[HSE06] Al5PAs3Sb in #44, Imm2 order with 40% unlike pairs: energy relative to the Imm2 order with 20% unlike pairs = -1.177 meV/atom